Computed values

Calculations on RuO4 adsorbed on a full inhibitor layer of HCOOH (bound by HCOOH + OH* → CHO2* + H2O; 4.1 per nm²), less one molecule per cell, on amorphous SiO2 surface with an OH density of 4.1 nm⁻² (1.45 nm² supercell) with transition-state theory on r2SCAN+rVV10 (remark: not checked against measurements; one patch of a glass that a learned potential made; the slab has a lower form; with estimated vibrations) yield a Arrhenius activation energy of molecular desorption (250 °C) of 0.61 eV, a log10 of the prefactor of molecular desorption in s⁻¹ (250 °C) of 15.4, a log10 of the rate constant of molecular desorption in s⁻¹ (150 °C) of 8.2, a log10 of the rate constant of molecular desorption in s⁻¹ (250 °C) of 9.6 and a log10 of the rate constant of molecular desorption in s⁻¹ (350 °C) of 10.5.
Calculations on the reaction CH3N(CH3)CHCH(CH3)O* → CH3N(CH2)CHCH(CH3)O* + H* on Si-terminated NiSi2(111) with harmonic transition-state theory on optB88-vdW//rev-vdW-DF2 (remark: the same calculation in rev-vdW-DF2 missed its lab check on barriers; no saddle was found on the path) yield a log10 of the forward rate constant in s⁻¹ (200 °C) of 4.9, a log10 of the forward rate constant in s⁻¹ (300 °C) of 6.4, a log10 of the forward rate constant in s⁻¹ (400 °C) of 7.5 and a log10 of the backward rate constant in s⁻¹ (300 °C, per site at unit coverages) of 4.1.